According to r2SCAN (VASP), substitutional Si solute on the Al site at a coherent (111) twin boundary in Al in Fm-3m, cubic (remark: this method missed its lab check) has a Δγ per 1% of sites (dilute random solution estimate) of -1.5 mJ/m².
According to a collision-limit estimate on PBE0-D3(BJ), the gas-phase reaction Se(vinyl)Cl → SeCl + vinyl (remark: not checked against measurements) has a log10(k∞,max/s⁻¹) at 200 °C of -14.5, a log10(k∞,max/s⁻¹) at 300 °C of -8.8 and a log10(k∞,max/s⁻¹) at 400 °C of -4.8.
According to RPBE//PBE0-D3(BJ), the gas-phase reaction AlH2F → AlH + HF (remark: the same calculation in ωB97M-V missed its lab check on main-group barriers) has an activation enthalpy of an individual reaction step at 298 K of 293.2 kJ mol⁻¹.
According to ωB97M-V/C-PCM//B3LYP-D4, the aqueous cleavage of the Sn-O bond of Sn(OH)3-OSn(OH)2CH3 (a cluster model of a tin-oxo resist) by F⁻ (3 additional explicit water molecules, 1 M etchant, pathway in which the metal first binds the incoming group) (remark: this method missed its lab check; the change with temperature is unreliable; the metal has fewer neighbors than in many solids, so may react far more easily than its film; the metal may hold too few waters; ωB97M-V's barriers on metals are below measured ones; forms with a further bridge, which can be much lower, were left out) has a base-10 logarithm of the per-bond Eyring rate in s⁻¹ at 80 °C and an etchant concentration of 1 mol L⁻¹ of 4.9.